Simulation summary

## half-Heusler ZrNiGe in F-43m
r²SCAN results
Bader partial charge averaged over Zr sites: 1.63 e
Bader partial charge averaged over Ni sites: -0.93 e
Bader partial charge averaged over Ge sites: -0.70 e

## orthorhombic Sc5Co5Ga in Cmcm
r²SCAN results
Bader partial charge averaged over Sc sites: 1.48 e
Bader partial charge averaged over Co sites: -1.37 e
Bader partial charge averaged over Ga sites: -0.55 e

## cubic Rb3YF6 in Fm-3m
r²SCAN results
Bader partial charge averaged over Rb sites: 0.92 e
Bader partial charge averaged over Y sites: 2.35 e
Bader partial charge averaged over F sites: -0.85 e

## TlV3O6(SeO3)2 in P63
r²SCAN results
Bader partial charge averaged over Tl sites: 0.89 e
Bader partial charge averaged over V sites: 2.32 e
Bader partial charge averaged over Se sites: 2.15 e
Bader partial charge averaged over O sites: -1.01 e

## rhombohedral Ba4ZrTi3O12 in R-3m
r²SCAN results
Bader partial charge averaged over Ba sites: 1.60 e
Bader partial charge averaged over Zr sites: 2.66 e
Bader partial charge averaged over Ti sites: 2.28 e
Bader partial charge averaged over O sites: -1.33 e

## orthorhombic PtRh2Te2 in Ibam
r²SCAN results
Bader partial charge averaged over Pt sites: -0.46 e
Bader partial charge averaged over Rh sites: -0.16 e
Bader partial charge averaged over Te sites: 0.39 e

## monoclinic BaLaSb2Te6 in P2_1/c
r²SCAN+rVV10 results
Bader partial charge averaged over Ba sites: 1.41 e
Bader partial charge averaged over La sites: 1.71 e
Bader partial charge averaged over Sb sites: 0.61 e
Bader partial charge averaged over Te sites: -0.72 e

## CaLa5Sb6 in C2/m
r²SCAN+rVV10 results
Bader partial charge averaged over Ca sites: 1.43 e
Bader partial charge averaged over La sites: 1.59 e
Bader partial charge averaged over Sb sites: -1.57 e

## monoclinic C9H16N3O2P in P2_1
r²SCAN+rVV10 results
Bader partial charge averaged over C sites: 0.40 e
Bader partial charge averaged over H sites: 0.06 e
Bader partial charge averaged over P sites: 1.50 e
Bader partial charge averaged over O sites: -1.25 e
Bader partial charge averaged over N sites: -1.20 e

## Ti2Fe2Zn in Immm
r²SCAN results
Bader partial charge averaged over Ti sites: 1.23 e
Bader partial charge averaged over Fe sites: -1.01 e
Bader partial charge averaged over Zn sites: -0.43 e

## BaMnCl4 in I41/amd
r²SCAN+U+rVV10 results
Bader partial charge averaged over Ba sites: 1.64 e
Bader partial charge averaged over Mn sites: 1.42 e
Bader partial charge averaged over Cl sites: -0.76 e

## orthorhombic Cs2PtBr3Cl in Amm2
r²SCAN+rVV10 results
Bader partial charge averaged over Cs sites: 0.85 e
Bader partial charge averaged over Pt sites: 0.37 e
Bader partial charge averaged over Br sites: -0.49 e
Bader partial charge averaged over Cl sites: -0.59 e

## La5Ni6 in Cmmm
r²SCAN results
Bader partial charge averaged over La sites: 1.18 e
Bader partial charge averaged over Ni sites: -0.99 e

## Chevrel-phase NdMo6Se8
r²SCAN results
Bader partial charge averaged over Nd sites: 1.92 e
Bader partial charge averaged over Mo sites: 0.82 e
Bader partial charge averaged over Se sites: -0.86 e

## cubic Ce3Pd20Ge6 in Fm-3m
r²SCAN results
Bader partial charge averaged over Ce sites: 1.64 e
Bader partial charge averaged over Pd sites: -0.37 e
Bader partial charge averaged over Ge sites: 0.40 e

## monoclinic SrLaAgTe3 in P2_1/m
r²SCAN+rVV10 results
Bader partial charge averaged over Ag sites: 0.03 e
Bader partial charge averaged over Sr sites: 1.50 e
Bader partial charge averaged over La sites: 1.73 e
Bader partial charge averaged over Te sites: -1.09 e

## monoclinic C23H28N2O5 in C2
r²SCAN+rVV10 results
Bader partial charge averaged over C sites: 0.28 e
Bader partial charge averaged over H sites: 0.08 e
Bader partial charge averaged over O sites: -1.21 e
Bader partial charge averaged over N sites: -1.30 e

## orthorhombic RbLiLa2O4 in Cmcm
r²SCAN results
Bader partial charge averaged over Rb sites: 0.82 e
Bader partial charge averaged over Li sites: 0.88 e
Bader partial charge averaged over La sites: 2.04 e
Bader partial charge averaged over O sites: -1.45 e

## tetragonal ScMg2TiCu4 in P4/mmm
r²SCAN results
Bader partial charge averaged over Sc sites: 1.49 e
Bader partial charge averaged over Mg sites: 1.55 e
Bader partial charge averaged over Ti sites: 1.27 e
Bader partial charge averaged over Cu sites: -1.47 e

## orthorhombic V6WFe5 in Immm
r²SCAN results
Bader partial charge averaged over V sites: 0.78 e
Bader partial charge averaged over W sites: -1.06 e
Bader partial charge averaged over Fe sites: -0.73 e

## NaNi2AtO6 in R3
r²SCAN+U results
Bader partial charge averaged over Na sites: 0.88 e
Bader partial charge averaged over Ni sites: 1.36 e
Bader partial charge averaged over At sites: 3.19 e
Bader partial charge averaged over O sites: -1.13 e

## tetragonal ordered Mg2.5Zn0.5Ag2 in P4/mmm
r²SCAN results
Bader partial charge averaged over Mg sites: 1.55 e
Bader partial charge averaged over Ag sites: -1.57 e
Bader partial charge averaged over Zn sites: -1.48 e

## orthorhombic Tl2AsF5 in Cmcm
r²SCAN+rVV10 results
Bader partial charge averaged over Tl sites: 0.89 e
Bader partial charge averaged over As sites: 2.03 e
Bader partial charge averaged over F sites: -0.76 e

## orthorhombic Ta2RhAu in Pmmm
r²SCAN results
Bader partial charge averaged over Ta sites: 1.04 e
Bader partial charge averaged over Rh sites: -0.95 e
Bader partial charge averaged over Au sites: -1.12 e

## orthorhombic DyCd3 in Cmcm
r²SCAN results
Bader partial charge averaged over Dy sites: 1.43 e
Bader partial charge averaged over Cd sites: -0.48 e

## monoclinic KNaBeBr4 in P2_1/m
r²SCAN+rVV10 results
Bader partial charge averaged over K sites: 0.86 e
Bader partial charge averaged over Na sites: 0.89 e
Bader partial charge averaged over Be sites: 1.69 e
Bader partial charge averaged over Br sites: -0.86 e

## tetragonal VMo2Rh9 in P4/mmm
r²SCAN results
Bader partial charge averaged over V sites: 1.29 e
Bader partial charge averaged over Mo sites: 1.04 e
Bader partial charge averaged over Rh sites: -0.37 e

## Pd7AgSe2 in I4/mmm
r²SCAN results
Bader partial charge averaged over Pd sites: 0.01 e
Bader partial charge averaged over Ag sites: 0.15 e
Bader partial charge averaged over Se sites: -0.12 e

## Ta14WMo in P4/mmm
r²SCAN results
Bader partial charge averaged over Ta sites: 0.11 e
Bader partial charge averaged over W sites: -0.90 e
Bader partial charge averaged over Mo sites: -0.58 e

## Mg5Te4S in I-4m2
r²SCAN+rVV10 results
Bader partial charge averaged over Mg sites: 1.62 e
Bader partial charge averaged over Te sites: -1.60 e
Bader partial charge averaged over S sites: -1.70 e

## tetragonal Rb3Mg2Br2Cl5 in I4/mmm
r²SCAN+rVV10 results
Bader partial charge averaged over Rb sites: 0.86 e
Bader partial charge averaged over Mg sites: 1.74 e
Bader partial charge averaged over Br sites: -0.84 e
Bader partial charge averaged over Cl sites: -0.88 e

## monoclinic Cs2Ti5O11 (cesium pentatitanate) in C2/m
r²SCAN results
Bader partial charge averaged over Cs sites: 0.88 e
Bader partial charge averaged over Ti sites: 2.30 e
Bader partial charge averaged over O sites: -1.21 e